{"formula": "gaseous AlEtCl", "case": "name: chloro(ethyl)aluminium", "xc": "r2SCAN-D4//ωB97X-D3(BJ)", "adiabatic ionization energy (AIE) [eV]": 6.97}
{"formula": "gaseous TiCl3(NSi2H6)", "case": "name: trichloro(disilylamido)titanium", "xc": "r2SCAN-D4//ωB97X-D3(BJ)", "remark": "not checked against measurements; the ion is at best metastable", "adiabatic ionization energy (AIE) [eV]": 9.30}
{"formula": "gaseous RuCl2Br", "case": "name: bromodichlororuthenium", "xc": "PBE0-D3(BJ)//ωB97X-D3(BJ)", "remark": "not checked against measurements; a ground state's spin is unsure", "adiabatic ionization energy (AIE) [eV]": 9.35}
{"formula": "gaseous RuF5", "case": "name: ruthenium pentafluoride", "xc": "ωB97M-V//ωB97X-D3(BJ)", "remark": "not checked against measurements", "adiabatic ionization energy (AIE) [eV]": 12.34, "VEA [eV]": 4.27}
{"formula": "gaseous GeF4", "case": "name: germanium tetrafluoride", "xc": "r2SCAN-D4//ωB97X-D3(BJ)", "remark": "not checked against measurements", "adiabatic ionization energy (AIE) [eV]": 14.30, "VEA [eV]": 0.25, "EA (adiabatic) [eV]": 1.56, "anion vertical electron detachment energy (VEDE) [eV]": 3.61}
{"formula": "gaseous RuS3", "case": "name: ruthenium trisulfide", "xc": "B2GP-PLYP-D3(BJ)//ωB97X-D3(BJ)", "remark": "not checked against measurements; the double hybrid and the other functionals disagree", "adiabatic ionization potential with rearrangement of the cation [eV]": 9.33}
{"formula": "gaseous MnO(OH)2", "case": "name: dihydroxooxomanganese", "xc": "ωB97M-V//ωB97X-D3(BJ)", "remark": "not checked against measurements; a ground state's spin is unsure; spin-contaminated", "adiabatic ionization energy (AIE) [eV]": 9.99}
{"formula": "gaseous AlH2(NiPr2)", "case": "name: (diisopropylamido)dihydridoaluminium", "xc": "r2SCAN-D4//ωB97X-D3(BJ)", "remark": "not checked against measurements", "adiabatic ionization energy (AIE) [eV]": 7.35}